Calculated properties

r²SCAN+rVV10 on r²SCAN geometries run on rearranged form of amorphous Si3N4 with F and NH, one impact of a neutral 25 eV Br atom, incident along the normal, on a line that passes 1.77 Å from H 0.7 Å above the top and 1.30 Å from N at the top, slab at 0 K, at the moment of the greatest force on the projectile (remark: not checked against measurements; one trajectory, not a mean; a learned potential made the glass) finished: E_pot − E_pot(slab at rest, projectile at ∞) = 9.42 eV
r2SCAN run on adsorbate-free buckled-dimer Si(100)-p(2×2) surface, one impact of a neutral 50 eV Ar atom, incident along the normal, on a line that passes 1.31 Å from Si 0.7 Å below the top and 0.90 Å from Si 1.4 Å below the top, slab at 0 K, at the moment of the greatest force on the projectile (remark: not checked against measurements; one trajectory, not a mean) finished: E_pot − E_pot(slab at rest, projectile at ∞) = 19.75 eV
r²SCAN+rVV10 on r²SCAN geometries run on fluorinated monoclinic HfO2(-111), with 18.3 F per nm², one impact of a neutral 25 eV Kr atom, incident along the normal, aimed at a point 0.1 Å from the highest Hf atom, on a line that passes 0.54 Å from F 1.8 Å above the top and 0.10 Å from Hf at the top, slab at 0 K, at the moment of the greatest force on the projectile (remark: not checked against measurements; one trajectory, not a mean) finished: E_pot − E_pot(slab at rest, projectile at ∞) = 6.46 eV
RPBE on r²SCAN geometries run on bare non-crystalline Al2O3, one impact of a neutral 25 eV Ar atom, incident along the normal, aimed at a point 0.1 Å from the highest atom, which is O, on a line that passes 0.10 Å from O at the top and 1.49 Å from Al 0.5 Å below the top, slab at 0 K, at the moment of the greatest force on the projectile (remark: not checked against measurements; one trajectory, not a mean; a learned potential made the glass) finished: E_pot − E_pot(slab at rest, projectile at ∞) = 9.46 eV
r2SCAN run on pristine TiN(100), one impact of a neutral 25 eV F atom, incident along the normal, on a line that passes 1.08 Å from N at the top and 1.12 Å from Ti 0.2 Å below the top, slab at 0 K, at the moment of the greatest force on the projectile (remark: not checked against measurements; one trajectory, not a mean) finished: E_pot − E_pot(slab at rest, projectile at ∞) = 11.07 eV
RPBE on r²SCAN geometries run on monolayer WSe2, one impact of a neutral 5 eV H atom, incident along the normal, on a line that passes 0.51 Å from Se at the top and 1.48 Å from W 1.7 Å below the top, slab at 0 K, at the moment of the greatest force on the projectile (remark: not checked against measurements; one trajectory, not a mean) finished: E_pot − E_pot(slab at rest, projectile at ∞) = 3.90 eV
r2SCAN run on pristine MgO(100), one impact of a neutral 25 eV Ar atom, incident along the normal, on a line that passes 1.09 Å from O at the top and 1.11 Å from Mg at the top, slab at 0 K, at the moment of the greatest force on the projectile (remark: not checked against measurements; one trajectory, not a mean) finished: E_pot − E_pot(slab at rest, projectile at ∞) = 11.45 eV
RPBE on r²SCAN geometries run on GaN (0001) bearing three Cl atoms for each four Ga atoms of the top layer, one impact of a neutral 50 eV Ar atom, incident along the normal, on a line that passes 1.65 Å from Cl 1.8 Å above the top and 1.91 Å from Cl 1.8 Å above the top, slab at 0 K, at the moment of the greatest force on the projectile (remark: not checked against measurements; one trajectory, not a mean) finished: E_pot − E_pot(slab at rest, projectile at ∞) = 26.21 eV